r²SCAN+rVV10 gives KRhAsF (P4/mmm) a ΔEf of -1.1 eV atom⁻¹.

HSE06+D3 gives tetragonal BiOCl (P4/nmm) a calculated E_gap of 3.6 eV. As measured, BiOCl (P4/nmm) has a band gap of 3.2 eV (tetragonal).

r2SCAN meta-GGA gives HoIrSi3 (I4mm) a density of 8.69 g cm⁻³ and an electronic density of states at the Fermi level N(EF) of 0.25 per eV per atom.

r2SCAN meta-GGA gives BaTa2O6 (Fm-3m) a total magnetic moment per atom of 0.0 μ_B/atom.

r²SCAN+rVV10 gives the (112) surface of HgCrO4 (Cmcm) (no spin) a surface energy γ of 0.4 J/m2.

r2SCAN meta-GGA gives Gd4Ru3Pd (Im-3m) a highest magnetic moment on any atom of 7.11 μ_B, a magnetisation μ0M of 2.03 T, an absolute DOS spin polarization at EF of 0.0 % and a min(E_non-FM) − EFM of 11 meV per magnetic atom.

r2SCAN meta-GGA predicts that a (111)-oriented cubic ReO3 surface has a surface energy γ of 0.9 J/m2.

DFT (PBE) gives Co3ZnC (Pm-3m) a highest magnetic moment on any atom of 0.38 μ_B, a magnetisation μ0M of 0.24 T, an absolute DOS spin polarization at EF of 68 % and a min(E_non-FM) − EFM of 9 meV per magnetic atom.

r2SCAN meta-GGA predicts that a (201)-oriented CaPtGe surface (Pnma) has an E_vac − EF of 3.3 eV.

HSE06 hybrid DFT gives BaPbTeO6 (P312) a calculated E_gap of 3.4 eV.

r2SCAN meta-GGA gives Dy5Pd2Pb (I4/mcm) (remark: 4f moments left out) a total magnetic moment per atom of 0.0 μ_B/atom.

r2SCAN meta-GGA gives RbLiF2 (C2/c) an electronic dielectric permittivity εel (r2SCAN meta-GGA) of 2.00.

HSE06 hybrid DFT predicts that NaCuO2 (C2/m) has a calculated E_gap of 2.5 eV.

HSE06+D3 predicts that Ga2TeS2 (I4_1md) has a volume of 24 Å³ per atom.

r²SCAN+D4 gives NbO2Br (P4mm) a density of 4.02 g cm⁻³ and an E_compound − E_competing phases of 41 meV per atom.

Our DFT code (r²SCAN) predicts that Ge_(1−x)Si_x (x = 5%) doped with 10^19.9 cm⁻³ Ga and grown at 700 °C has a log10 of the free hole concentration p in cm⁻³ of 19.90.

DFT (PBE) predicts that a (211)-oriented ThPb3 surface (Pm-3m) has a surface energy γ of 0.6 J/m2.

r2SCAN meta-GGA gives claudetite II (As2O3) (P2_1/c) an electronic dielectric permittivity εel (r2SCAN meta-GGA) of 3.57.

r²SCAN+D4 gives GeS2 (P4_2/nmc) a density of 3.39 g cm⁻³ and an E_compound − E_competing phases of 29 meV per atom. Measurements on GeS2 (orthorhombic, Fdd2) find a density of 2.94 g/cm³ (single crystal).

HSE06 hybrid DFT predicts that RaBaO2 (P-3m1) has a calculated Eg^dir of 3.14 eV.

r2SCAN meta-GGA predicts that LaYAl2O6 (P2_1/c) has an electronic dielectric permittivity εel (r2SCAN meta-GGA) of 4.11.

r2SCAN meta-GGA predicts that BaZn2Si2O7 (Cmcm) has a calculated Eg^dir of 4.16 eV.

DFT (PBE) gives the (103) surface of BaAg2Al2 (I4/mmm) a surface energy γ of 0.7 J/m2.

r²SCAN+rVV10 predicts that a (001)-oriented KRuAs surface (P4/nmm) has an E_vac − EF of 2.1 eV.

HSE06 hybrid DFT predicts that Ag2Au3SeS4 (C2/m) has a calculated E_gap of 0.8 eV.

r2SCAN meta-GGA predicts that TbRh2Si2 (I4/mmm) has a density of 8.59 g cm⁻³, an E_compound − E_competing phases of -99 meV per atom and an electronic density of states at the Fermi level N(EF) of 0.44 per eV per atom.

r²SCAN+rVV10 gives CdThV2O8 (I-4m2) an electron density-of-states effective mass of 1.48 m_e, an electron effective mass in the lightest direction of 1.57 m_e, an electron effective mass in the heaviest direction of 1.59 m_e, an energy separation to the next conduction band at the CBM of 0.20 eV, a hole DOS mass of 7.11 m_e and a hole effective mass in the lightest direction of 4.21 m_e.

VASP (PBEsol) predicts that GaAs with 2.3×10¹³ cm⁻³ Mg at +0.6% strain (remark: the next with an even envelope) has a separation from the next energy level of 12.1 meV.

r²SCAN+rVV10 gives BaNiSn3 (I4mm) a volume of 25 Å³ per atom.

r2SCAN meta-GGA gives Ba2BiAlO6 (Fm-3m) a density of 7.50 g cm⁻³, an E_compound − E_competing phases of 27 meV per atom and a cohesive energy of the solid of 5.15 eV atom⁻¹.

r²SCAN+U, scaled to measurement gives MgAl2S4 (C2221) (ion: Mn2+) a Mn²⁺ luminescence energy from r2SCAN+U of 2.39 eV.

r2SCAN meta-GGA gives GdPt2In (P6_3/mmc) (remark: the magnetic order is undecided) a total magnetic moment per atom of 1.8 μ_B/atom.